DD-r2SCANH with spin-orbit coupling run on hexagonal calcium tin oxide (CaSn3O4) in P-62c, hexagonal finished: excess of the least direct gap over the band gap by DD-r2SCANH = 0.01 eV
DD-r2SCANH with spin-orbit coupling run on Ba2TiO4 in P21/c finished: excess of the least direct gap over the band gap by DD-r2SCANH = 0.13 eV